Computed values

Compound, Space group, System, Method, Remark, Result
quartz (SiO2), "P3221, #154", "nearest-neighbor S_O–F_O pair, q = 0, S = 1/2, approximately C1 symmetry", HSE, this charge is never the stable one, N↑ − N↓ summed over all F atoms 0.00 electrons; N↑ − N↓ summed over all O atoms 0.26 electrons; N↑ − N↓ summed over all S atoms 0.13 electrons; N↑ − N↓ summed over all Si atoms 0.60 electrons
monoclinic Ga2O3, -, "nearest-neighbor Ti_Ga–F_O pair, defect charge +1, electron spin 1/2, O site with 3 O–Ga bonds averaging 1.91 Å and Ga site with 6 Ga–O bonds averaging 2.00 Å, symmetry approx. C1", DD-PBE0 on HSE06 geometries, -, N↑ − N↓ summed over all F atoms 0.02 electrons; N↑ − N↓ summed over all Ga atoms 0.02 electrons; N↑ − N↓ summed over all O atoms 0.06 electrons; N↑ − N↓ summed over all Ti atoms 0.91 electrons